## FeB-type TiSi
DFT-PBEsol results
remark: not checked against measurements
a-axis ρ₀λ figure of merit in the constant-mean-free-path approximation: 30.7 ×10⁻¹⁶ Ω m²
(ρ₀λ)_b, constant mean free path: 28.8 ×10⁻¹⁶ Ω m²
ρ₀λ product along c (constant mean free path approximation): 30.1 ×10⁻¹⁶ Ω m²
directionally averaged resistivity–mean free path product, constant-λ approximation: 29.8 ×10⁻¹⁶ Ω m²

## NiW2P3 (C2/m, no. 12), crystal structure from r²SCAN, cell edges b, c, a in order of increasing length
DFT-PBEsol results
ρ·λ (constant-MFP model, with ρ taken as 3/Tr σ): 21.4 ×10⁻¹⁶ Ω m²

## In5IrLa (P4/mmm, no. 123), at the r2SCAN equilibrium geometry
r2SCAN+SOC results
a-axis ρ₀λ figure of merit in the constant-mean-free-path approximation: 16.6 ×10⁻¹⁶ Ω m²
ρ₀λ product along c (constant mean free path approximation): 26.5 ×10⁻¹⁶ Ω m²
ρ·λ (constant-MFP model, with ρ taken as 3/Tr σ): 19.0 ×10⁻¹⁶ Ω m²

## Rh7Sc4Ge6 (Im-3m, no. 229), at the r2SCAN equilibrium geometry
DFT-PBEsol results
resistivity–mean free path product, constant-λ approximation: 20.1 ×10⁻¹⁶ Ω m²

## Hf2S (P6_3/mmc, no. 194), at the r2SCAN equilibrium geometry
DFT-PBEsol results
a-axis ρ₀λ figure of merit in the constant-mean-free-path approximation: 22.0 ×10⁻¹⁶ Ω m²
ρ₀λ product along c (constant mean free path approximation): 24.7 ×10⁻¹⁶ Ω m²
ρ·λ (constant-MFP model, with ρ taken as 3/Tr σ): 22.9 ×10⁻¹⁶ Ω m²

## CsCl-type TlMg, at the r2SCAN equilibrium geometry
DFT-HSE06 results
resistivity–mean free path product, constant-λ approximation: 8.63 ×10⁻¹⁶ Ω m²

## epsilon-NiIn (P6/mmm), r2SCAN structure
r2SCAN+SOC results
a-axis ρ₀λ figure of merit in the constant-mean-free-path approximation: 33.4 ×10⁻¹⁶ Ω m²
ρ₀λ product along c (constant mean free path approximation): 6.08 ×10⁻¹⁶ Ω m²
ρ·λ (constant-MFP model, with ρ taken as 3/Tr σ): 13.4 ×10⁻¹⁶ Ω m²

## delta-Al3Ni2, at the r2SCAN equilibrium geometry
LAK results
a-axis ρ₀λ figure of merit in the constant-mean-free-path approximation: 12.6 ×10⁻¹⁶ Ω m²
ρ₀λ product along c (constant mean free path approximation): 21.5 ×10⁻¹⁶ Ω m²
ρ·λ (constant-MFP model, with ρ taken as 3/Tr σ): 14.7 ×10⁻¹⁶ Ω m²